First-principles data

Within PW91, Pd6GeSi2 (space group P-6) (at 9 GPa) is found to have a DOS within ~0.2 eV of EF of 0.231 states/eV per atom.

Within r2SCAN+D3(BJ), wurtzite aluminium nitride is found to have a directional harmonic mean hole mass ⟨1/mh*⟩⁻¹ of 0.677 mₑ.

Within GGA-PBEsol, TaWC (space group P3m1) (on the lattice of TaNbC) (remark: doubtful) is found to have an unscreened plasma frequency along c of 5.944 eV.

AuCuSn2 (space group R-3, #148) (+2% biaxial strain in the (0001) plane, other dimensions held) was studied in LDA, where its average nearest-neighbor distance equals 2.618 angstrom, its distance from tin to the closest atom in its first coordination shell equals 2.654 angstrom and its longest Sn–neighbour distance in the first coordination sphere equals 2.930 angstrom.